According to PET-OMat-S (machine-learned potential), hcp Ir (space group P63/mmc) has a shear modulus (Hill average) of 121.7 GPa, a Young's modulus (Hill average) of 325.6 GPa, an elastic constant C11 of 562.1 GPa, an elastic constant C12 of 223.7 GPa, an elastic constant C13 of 218.7 GPa and an elastic constant C33 of 571.3 GPa. Experiment gives Ir (Fm-3m) a shear modulus of 214 GPa and a Young's modulus of 530 GPa.